Q: What does DFT-PBEsol give for the (001) surface of rocksalt HfN (6.8 Å thin film) (remark: doubtful: it includes the strain energy of another functional's geometry)?
A: The surface formation energy is 1.72 J/m2.

Task: estimate the DFT (LDA) result for the (100) surface of Cr3GeN in P-421m (5.3 Å film) (remark: doubtful).
Answer: theoretical energy gap 0.00 eV